{"compound": "clean (101) face of TiO2 in the anatase structure", "system": "surface O atom (bonded to 2 Ti, and to Si of the adsorbate; 0.1 Å above the adsorbate-free surface's top heavy atom) beside reacted SiF4 (split into F3Si (on O and Ti) and F (on Ti)), coverage 0.86 per nm²", "method": "r2SCAN+rVV10", "remark": "other products may be lower", "shortest O–Ti bond length [angstrom]": 2.03, "d_max(O–Ti) [angstrom]": 2.13, "d(O–Si_ads) [angstrom]": 1.60}